## rhombohedral O$_3$ZnZr (space group R-3c, #167), p-type transport
HSE06 with spin–orbit coupling results
thermopower at room temperature for a doping level of 1e+18 cm⁻³: 673 uV/K
thermopower at room temperature for a doping level of 1e+19 cm⁻³: 474 uV/K
thermopower at room temperature for a doping level of 1e+20 cm⁻³: 280 uV/K
thermopower at room temperature for a doping level of 1e+21 cm⁻³: 122 uV/K

## γ-Ba$_4$O$_9$Ta$_2$ (space group P6$_3$/m, #176), electron carriers
HSE06 with spin–orbit coupling results
thermopower at room temperature for a doping level of 1e+18 cm⁻³: -591 uV/K
thermopower at room temperature for a doping level of 1e+19 cm⁻³: -395 uV/K
thermopower at room temperature for a doping level of 1e+21 cm⁻³: -57 uV/K

## rhombohedral ordered In$_{0.5}$Ga$_{2.5}$As$_2$ (space group R3m, #160), electron carriers
HSE06 with spin–orbit coupling results
thermopower at room temperature for a doping level of 1e+21 cm⁻³: -2 uV/K

## beta-InSe (space group P6$_3$/mmc, #194), electron carriers
r²SCAN with spin–orbit coupling results
thermopower at room temperature for a doping level of 1e+20 cm⁻³: -23 uV/K

## monoclinic As$_3$O$_9$Y (space group Cc, #9), electron carriers
r²SCAN with spin–orbit coupling results
thermopower at room temperature for a doping level of 1e+21 cm⁻³: -19 uV/K

## tetragonal LaSe$_2$ (space group P4/nmm, #129), p-type transport
r²SCAN with spin–orbit coupling results
remark: The undoped crystal's own electrons and holes change the coefficient by 10 μV/K or more up to 10²⁰ per cm³ at 300 K, up to 10²¹ at 600 K and up to 10²¹ at 900 K, and the second set's often at heavier doping and lower temperature too. Those values hang on the overlap, and on giving electrons and holes the same relaxation time. r2SCAN can close a real gap
thermopower at room temperature for a doping level of 1e+21 cm⁻³: 0 uV/K

## tetragonal K$_2$Mg$_5$Sn$_3$ (space group I4/mmm, #139), p-type transport
r²SCAN with spin–orbit coupling results
remark: The undoped crystal's own electrons and holes change the coefficient by 10 μV/K or more up to 10²¹ per cm³ at 300 K, up to 10²¹ at 600 K and up to 10²¹ at 900 K, and the second set's often at heavier doping and lower temperature too. Those values, of which some even have their sign reversed, hang on the overlap, and on giving electrons and holes the same relaxation time. r2SCAN can close a real gap. HSE06 gives these bands no gap
thermopower at room temperature for a doping level of 1e+18 cm⁻³: 0 uV/K

## triclinic S$_3$Sb$_2$ (space group P-1, #2), electron carriers
HSE06 with spin–orbit coupling results
thermopower at room temperature for a doping level of 1e+21 cm⁻³: -34 uV/K

## tetragonal Ca$_{11}$O$_{18}$SSi$_4$ (space group I4/mmm, #139), p-type transport
HSE06 with spin–orbit coupling results
remark: The holes are so heavy that they may hop rather than move in bands, which the calculation assumes
thermopower at room temperature for a doping level of 1e+18 cm⁻³: 756 uV/K
thermopower at room temperature for a doping level of 1e+19 cm⁻³: 558 uV/K
thermopower at room temperature for a doping level of 1e+20 cm⁻³: 359 uV/K
thermopower at room temperature for a doping level of 1e+21 cm⁻³: 159 uV/K

## orthorhombic HIOPb (space group Pnma, #62), electron carriers
r²SCAN with spin–orbit coupling results
thermopower at room temperature for a doping level of 1e+19 cm⁻³: -386 uV/K

## orthorhombic CsF$_5$Te (space group Pnma, #62), electron carriers
r²SCAN with spin–orbit coupling results
thermopower at room temperature for a doping level of 1e+21 cm⁻³: -35 uV/K

## tetragonal InPt$_2$SbTi$_2$ (space group I-42d, #122), p-type transport
HSE06 with spin–orbit coupling results
thermopower at room temperature for a doping level of 1e+18 cm⁻³: 635 uV/K
thermopower at room temperature for a doping level of 1e+19 cm⁻³: 437 uV/K
thermopower at room temperature for a doping level of 1e+20 cm⁻³: 245 uV/K
thermopower at room temperature for a doping level of 1e+21 cm⁻³: 86 uV/K

## triclinic S$_3$Sb$_3$Se (space group P-1, #2), electron carriers
r²SCAN with spin–orbit coupling results
remark: The undoped crystal's own electrons and holes change the coefficient by 10 μV/K or more up to 10²¹ per cm³ at 300 K, up to 10²¹ at 600 K and up to 10²¹ at 900 K, and the second set's often at heavier doping and lower temperature too. Those values, of which some even have their sign reversed, hang on the overlap, and on giving electrons and holes the same relaxation time. r2SCAN can close a real gap. HSE06 gives these bands no gap
thermopower at room temperature for a doping level of 1e+20 cm⁻³: -1 uV/K

## orthorhombic Ca$_3$O$_7$Sn$_2$ (space group Cmcm, #63), p-type transport
HSE06 with spin–orbit coupling results
thermopower at room temperature for a doping level of 1e+18 cm⁻³: 625 uV/K
thermopower at room temperature for a doping level of 1e+19 cm⁻³: 428 uV/K
thermopower at room temperature for a doping level of 1e+20 cm⁻³: 235 uV/K
thermopower at room temperature for a doping level of 1e+21 cm⁻³: 84 uV/K

## alpha-BLi$_3$O$_3$, electron carriers
HSE06 with spin–orbit coupling results
thermopower at room temperature for a doping level of 1e+21 cm⁻³: -23 uV/K

## orthorhombic ordered Ba$_{0.5}$Sr$_{1.5}$Si (space group Pmc2$_1$, #26), p-type transport
HSE06 with spin–orbit coupling results
thermopower at room temperature for a doping level of 1e+21 cm⁻³: 48 uV/K

## Mg4CdS5 (space group P3m1), electrons
HSE06 with spin–orbit coupling results
thermopower at room temperature for a doping level of 1e+18 cm⁻³: -352 uV/K
thermopower at room temperature for a doping level of 1e+19 cm⁻³: -157 uV/K
thermopower at room temperature for a doping level of 1e+20 cm⁻³: -24 uV/K

## Sr3Al2Si2 (space group Immm), electrons
HSE06 with spin–orbit coupling results
thermopower at room temperature for a doping level of 1e+19 cm⁻³: -1 uV/K

## monoclinic Cl$_5$Pa (space group C2/c, #15), p-type transport
HSE06 with spin–orbit coupling results
thermopower at room temperature for a doping level of 1e+21 cm⁻³: 77 uV/K

## BaSr4Te5 (space group I4/mmm), holes
HSE06 with spin–orbit coupling results
thermopower at room temperature for a doping level of 1e+18 cm⁻³: 459 uV/K
thermopower at room temperature for a doping level of 1e+19 cm⁻³: 266 uV/K
thermopower at room temperature for a doping level of 1e+20 cm⁻³: 101 uV/K
thermopower at room temperature for a doping level of 1e+21 cm⁻³: 26 uV/K

## 10H-CSi (space group P3m1, #156), p-type transport
HSE06 with spin–orbit coupling results
thermopower at room temperature for a doping level of 1e+18 cm⁻³: 596 uV/K
thermopower at room temperature for a doping level of 1e+19 cm⁻³: 399 uV/K
thermopower at room temperature for a doping level of 1e+20 cm⁻³: 209 uV/K
thermopower at room temperature for a doping level of 1e+21 cm⁻³: 68 uV/K

## hexagonal CaGeZn (space group P-6m2, #187), electron carriers
r²SCAN with spin–orbit coupling results
remark: The undoped crystal's own electrons and holes change the coefficient by 10 μV/K or more up to 10²¹ per cm³ at 300 K, up to 10²¹ at 600 K and up to 10²¹ at 900 K, and the second set's often at heavier doping and lower temperature too. Those values, of which some even have their sign reversed, hang on the overlap, and on giving electrons and holes the same relaxation time. r2SCAN can close a real gap. HSE06 gives these bands no gap
thermopower at room temperature for a doping level of 1e+21 cm⁻³: -6 uV/K

## 6H-SeZn, p-type transport
HSE06 with spin–orbit coupling results
thermopower at room temperature for a doping level of 1e+18 cm⁻³: 497 uV/K
thermopower at room temperature for a doping level of 1e+19 cm⁻³: 302 uV/K
thermopower at room temperature for a doping level of 1e+20 cm⁻³: 125 uV/K
thermopower at room temperature for a doping level of 1e+21 cm⁻³: 33 uV/K

## tetragonal B$_2$Hf$_3$Ir$_5$ (space group P4/mbm, #127), electron carriers
HSE06 with spin–orbit coupling results
thermopower at room temperature for a doping level of 1e+21 cm⁻³: 0 uV/K